Calculated properties

r2SCAN+U gives Sr₂CoOsO₆ in #2 a plasma frequency of 0.31 eV, a rms Fermi velocity of 0.71 ×10⁵ m/s, a resistivity times mean free path of 408 ×10⁻¹⁶ Ω m², a lowest plasma frequency of 0.14 eV, a highest plasma frequency of 0.44 eV and a resistivity times mean free path along best axis of 237 ×10⁻¹⁶ Ω m². DFT (r2SCAN) gives Y₆Cu₂Al in #71 an energy of formation of -0.22 eV per atom. r2SCAN+rVV10 predicts that C₃₈H₃₈O₄ in #2 has an electrons per atom (filled shells, C 2p) of 2.8, a band centre from the valence band top (filled shells, C 2p) of -4.70 eV, an electrons per atom (filled shells, H 1s) of 0.7, a band centre from the valence band top (filled shells, H 1s) of -5.45 eV, an electrons per atom (filled shells, O 2p) of 4.7 and a band centre from the valence band top (filled shells, O 2p) of -4.18 eV. DFT (r2SCAN) predicts that Li₂V₂O₃(PO₄)₂ in #18 has an energy of formation of -2.45 eV per atom. DFT (r2SCAN) predicts that ScMgPt₂ in #123 has a field gradient Vzz (Sc) of 1.63 ×10²¹ V/m², a field gradient's asymmetry (Sc) of 0.00, a quadrupole coupling size (Sc) of 8.65 MHz, a highest NQR line (Sc) of 1.85 MHz, a field gradient Vzz (Mg) of 0.47 ×10²¹ V/m² and a field gradient's asymmetry (Mg) of 0.00. r2SCAN+rVV10 predicts that PbYGaCl₆ in #102 has a nearest neighbours (Y–Cl) of 2.64 Å, a nearest neighbours (Pb–Cl) of 2.88 Å and a nearest neighbours (Ga–Cl) of 2.92 Å. DFT (r2SCAN) predicts that Y₄Ir₂In₅ in #10 has a states at the Fermi level per eV per atom of its element (Y 4d) of 0.64, a states at the Fermi level per eV per atom of its element (Ir 5d) of 0.35, a states at the Fermi level per eV per atom of its element (In 5s) of 0.051 and a states at the Fermi level per eV per atom of its element (In 5p) of 0.49. hybrid DFT (HSE06) gives Sr3CaSe4 in Cmmm a calculated least direct gap of 3.02 eV, a calculated band gap with spin-orbit coupling of 2.88 eV and a calculated least direct gap with spin-orbit coupling of 2.88 eV. r2SCAN+rVV10 shifted to the HSE06 gap predicts that Gd(C₂O₄)Cl·3H₂O in #14 has a refractive index at 589 nm (along b) of 1.64, a refractive index at 589 nm (at 11° from a) of 1.67 and a refractive index at 589 nm (at 14° from c) of 1.69. DFT (r2SCAN) predicts that Ti₂NiGa₂ in #127 has a colour CIELAB (L*) of 79, a colour CIELAB (a*) of 1, a colour CIELAB (b*) of 2 and a colour CIELAB (C*) of 2. r2SCAN+rVV10 gives C₃H₁₂BiCl₃N₆S₃ in #9 an energy of formation of -0.42 eV per atom. r2SCAN+rVV10 shifted to the HSE06 gap gives SiTe₂ in #14 a refractive index at long wavelengths of 2.96, an electronic permittivity of 8.77, a refractive index at 589 nm of 3.58, a birefringence at long wavelengths of 0.120, a birefringence at 589 nm of 0.123 and an onset of direct absorption at 1 per μm of 1.85 eV.